First-principles data

[PBEsol] Zr2NbRh2 in Immm, on the lattice of Zr2NbCo2: bulk modulus B0 = 274 GPa